DFT results

Ba2CaUO6 (space group P21/c), neutral Ba-on-U antisite defect, 40-site supercell by DFT-PBEsol -> average displacement of first-nearest-neighbor atoms away from the defect site 0.196 Å, maximum atomic displacement in the host lattice 0.258 Å
Eu2H3Cl (space group P-3m1), neutral Cl vacancy, 24-site supercell by DFT-PBEsol -> average displacement of first-nearest-neighbor atoms away from the defect site -0.010 Å, maximum atomic displacement in the host lattice 0.035 Å
Lu5Si3 (space group P63/mcm), neutral Lu vacancy (8-fold site), 32-site supercell by DFT-r2SCAN -> average displacement of first-nearest-neighbor atoms away from the defect site 0.010 Å, maximum atomic displacement in the host lattice 0.186 Å
Ti2FeIr2CuAl2 (space group P-4m2), neutral Ti vacancy, 32-site supercell by DFT-r2SCAN -> average displacement of first-nearest-neighbor atoms away from the defect site -0.046 Å, maximum atomic displacement in the host lattice 0.288 Å
PbCd5S3Te3 (space group Cm), neutral Cd vacancy (site 4 of 5), 36-site supercell by DFT-r2SCAN -> average displacement of first-nearest-neighbor atoms away from the defect site -0.263 Å, maximum atomic displacement in the host lattice 1.123 Å
V6WMo (space group P4/mmm), neutral vanadium vacancy (site 2 of 3), 32-site supercell by DFT-r2SCAN -> average displacement of first-nearest-neighbor atoms away from the defect site -0.046 Å, maximum atomic displacement in the host lattice 0.047 Å
Cu3VS2Te2 (space group Cmm2), neutral Cu-on-S antisite, 32-atom cell by DFT-r2SCAN -> average displacement of first-nearest-neighbor atoms away from the defect site 0.075 Å, maximum atomic displacement in the host lattice 0.136 Å
In2GaAs3 (space group Pm), neutral In vacancy (site 2 of 4), 24-site supercell by DFT-r2SCAN -> average displacement of first-nearest-neighbor atoms away from the defect site -0.168 Å, maximum atomic displacement in the host lattice 0.364 Å
AgAl6 (space group R-3m), neutral Ag-on-Al antisite defect (site 1 of 3), 28-site supercell by DFT-r2SCAN -> average displacement of first-nearest-neighbor atoms away from the defect site 0.011 Å, maximum atomic displacement in the host lattice 0.025 Å
MgAu2ZnAl (space group P3m1), neutral Zn-on-Mg antisite, 30-atom cell by DFT-r2SCAN -> average displacement of first-nearest-neighbor atoms away from the defect site -0.005 Å, maximum atomic displacement in the host lattice 0.081 Å
Zr2NbCN2 (space group I4/mmm), neutral Zr vacancy, 30-site supercell by DFT-r2SCAN -> average displacement of first-nearest-neighbor atoms away from the defect site 0.108 Å, maximum atomic displacement in the host lattice 0.162 Å
CoCu7 (space group I4/mmm), neutral Co-on-Cu antisite (site 3 of 3), 32-atom cell by DFT-PBEsol (remark: doubtful) -> average displacement of first-nearest-neighbor atoms away from the defect site -0.011 Å, maximum atomic displacement in the host lattice 0.074 Å
HfZrN2O (space group I4mm), neutral O vacancy, 25-site supercell by DFT-r2SCAN -> average displacement of first-nearest-neighbor atoms away from the defect site -0.070 Å, maximum atomic displacement in the host lattice 0.127 Å
In5GaP4As2 (space group P3m1), neutral As-on-In antisite (site 5 of 5), 36-atom cell by DFT-r2SCAN -> average displacement of first-nearest-neighbor atoms away from the defect site -0.004 Å, maximum atomic displacement in the host lattice 0.013 Å
Ba2ZrCrO6 (space group I4/mmm), neutral O vacancy, 30-site supercell by DFT-r2SCAN -> average displacement of first-nearest-neighbor atoms away from the defect site 0.147 Å, maximum atomic displacement in the host lattice 0.175 Å
Sc5SbBi4 (space group Immm), neutral Bi vacancy (site 2 of 2), 30-atom cell by DFT-r2SCAN -> average displacement of first-nearest-neighbor atoms away from the defect site 0.051 Å, maximum atomic displacement in the host lattice 0.062 Å
CdAl2SnO6 (space group R3), neutral Al-on-Sn antisite defect, 40-site supercell by DFT-r2SCAN -> average displacement of first-nearest-neighbor atoms away from the defect site -0.100 Å, maximum atomic displacement in the host lattice 0.139 Å
CaMg4Sn3 (space group P4/mmm), neutral Mg vacancy, 32-site supercell by DFT-r2SCAN -> average displacement of first-nearest-neighbor atoms away from the defect site -0.100 Å, maximum atomic displacement in the host lattice 0.215 Å
Mg3Y3PdCuAl (space group P3), neutral Pd-on-Mg antisite defect, 27-site supercell by DFT-r2SCAN -> average displacement of first-nearest-neighbor atoms away from the defect site -0.061 Å, maximum atomic displacement in the host lattice 0.141 Å
Hf2ZrTiS8 (space group P3m1), neutral S vacancy (site 8 of 8), 36-site supercell by r2SCAN+D3(BJ) -> average displacement of first-nearest-neighbor atoms away from the defect site 0.307 Å, maximum atomic displacement in the host lattice 0.322 Å
Ba3Ti2SnO9 (space group Cmm2), neutral Sn-on-Ti antisite defect, 30-site supercell by DFT-HSE06 (remark: doubtful: the result may have an error that comes from the set-up or the analysis) -> average displacement of first-nearest-neighbor atoms away from the defect site 0.081 Å
Cu3AsS4 (space group P-43m), neutral S vacancy, 32-site supercell by DFT-r2SCAN -> average displacement of first-nearest-neighbor atoms away from the defect site 0.392 Å, maximum atomic displacement in the host lattice 0.596 Å
Mg2CuInSe4 (space group Cm), neutral Se vacancy (next to 1 In and 3 Mg), 32-site supercell by DFT-r2SCAN -> average displacement of first-nearest-neighbor atoms away from the defect site -0.152 Å, maximum atomic displacement in the host lattice 0.783 Å
MgPb3S3Se (space group R3m), neutral Se vacancy, 32-site supercell by DFT-r2SCAN -> average displacement of first-nearest-neighbor atoms away from the defect site -0.121 Å, maximum atomic displacement in the host lattice 0.158 Å
Ba3ScZr2O9 (space group P-3m1), neutral Ba-on-Zr antisite, 30-atom cell by DFT-PBEsol -> average displacement of first-nearest-neighbor atoms away from the defect site 0.297 Å, maximum atomic displacement in the host lattice 1.274 Å
Ni2AgZnF8 (space group Cmmm), neutral F vacancy (next to 1 Ag, 1 F and 2 Ni), 24-site supercell by DFT-r2SCAN (remark: not the ground state) -> average displacement of first-nearest-neighbor atoms away from the defect site -0.042 Å, maximum atomic displacement in the host lattice 0.609 Å
Ta3Mo2 (space group P4/mmm), neutral Mo vacancy (site 2 of 2), 40-site supercell by DFT-r2SCAN -> average displacement of first-nearest-neighbor atoms away from the defect site -0.016 Å, maximum atomic displacement in the host lattice 0.027 Å
LaRuRhAs2 (space group I-4m2), neutral Rh vacancy, 25-site supercell by DFT-r2SCAN -> average displacement of first-nearest-neighbor atoms away from the defect site -0.282 Å, maximum atomic displacement in the host lattice 0.283 Å
TaRuPt2 (space group P4/mmm), neutral Pt-on-Ru antisite defect, 32-site supercell by DFT-r2SCAN -> average displacement of first-nearest-neighbor atoms away from the defect site 0.026 Å, maximum atomic displacement in the host lattice 0.049 Å
MgZr2Pt (space group P4mm), neutral Zr vacancy (13-fold site), 32-atom cell by DFT-r2SCAN -> average displacement of first-nearest-neighbor atoms away from the defect site -0.021 Å, maximum atomic displacement in the host lattice 0.391 Å
Sc2SbS (space group R3m), neutral S vacancy, 28-atom cell by DFT-r2SCAN -> average displacement of first-nearest-neighbor atoms away from the defect site 0.066 Å, maximum atomic displacement in the host lattice 0.078 Å
MgAgCl3 (space group P21/m), neutral Cl vacancy (next to 3 Mg), 40-site supercell by DFT-PBEsol -> average displacement of first-nearest-neighbor atoms away from the defect site 0.377 Å, maximum atomic displacement in the host lattice 0.754 Å